First-principles data

## In3Bi3Te5Se in Cm
PET-OMAD-S (machine-learned potential) results
bulk modulus K: 30 GPa

## Sc2PdAuGa4 in Amm2
MACE-MPA-0 (machine-learned potential) results
bulk modulus K: 102 GPa

## Na3BrI2 in No. 9, P1 chemical order, 56% hetero-pairs
MACE-MPA-0 (machine-learned potential) results
bulk modulus K: 12 GPa

## ZrTaGaC in No. 164
PET-MAD-S 1.6 (machine-learned potential) results
bulk modulus K: 159 GPa

## ZnGa6Al in P4/mmm, at 10 GPa
PBEsol results
remark: doubtful: it relaxed to a cell whose proportions differ from the given one's by over 8%
bulk modulus K: 107 GPa

## MnMoFe2As4 in No. 6
PET-OMat-S (machine-learned potential) results
bulk modulus K: 130 GPa

## AlTa2W5 in No. 6
MACE-MPA-0 (machine-learned potential) results
bulk modulus K: 274 GPa

## Mn2Cd5Ga in Pbam
r2SCAN results
bulk modulus K: 62 GPa

## Cu3BrI2 in Imm2
GFN1-xTB (tight binding) results
bulk modulus K: 52 GPa

## MnGeO3 in No. 155
r2SCAN results
remark: not the ground state
bulk modulus K: 198 GPa

## CoRu6 in No. 166
MACE-MPA-0 (machine-learned potential) results
bulk modulus K: 290 GPa

## Zr4Se3S in No. 5
PBEsol results
bulk modulus K: 138 GPa

## Cu2STe in No. 160
SevenNet-l3i5 (machine-learned potential) results
bulk modulus K: 68 GPa

## Sr4Sb2O in No. 107
vdW-DF2 results
bulk modulus K: 36 GPa

## ZrSc2Pt3In3 in No. 38
PET-OMAD-S (machine-learned potential) results
bulk modulus K: 126 GPa

## ZrAgAl in No. 189
PBEsol results
bulk modulus K: 124 GPa

## InAlB2P4 in I-42m
PBEsol results
bulk modulus K: 108 GPa

## Rh3Au in No. 221
PBEsol results
bulk modulus K: 257 GPa

## Ge5C3 in No. 215
GFN1-xTB (tight binding) results
bulk modulus K: 121 GPa

## Al2SSeTe in No. 1, P1 chemical order, 62% hetero-pairs
PET-OMat-S (machine-learned potential) results
bulk modulus K: 25 GPa

## Li2SiWO6 in No. 146
HSE06 results
bulk modulus K: 106 GPa

## NaAuSe in No. 63
PET-MAD-S 1.6 (machine-learned potential) results
bulk modulus K: 20 GPa

## RbK2Cu3Sb2 in No. 166
PET-MAD-S 1.6 (machine-learned potential) results
bulk modulus K: 21 GPa

## GaAl4BAs6 in No. 156
r2SCAN results
bulk modulus K: 80 GPa